Calculated properties

At the r2SCAN level, vanadium replacing tellurium in Sc2MnTeO8 (space group Cmmm) (1 of 4 replaced) shows a substitution energy of -2.47 eV.
At the PBEsol level, S_{O} (next to 2 Ca and 4 Sr) in Sr3CaO4 (space group Cmmm) (1 of 16 replaced) shows a substitution energy of 2.43 eV.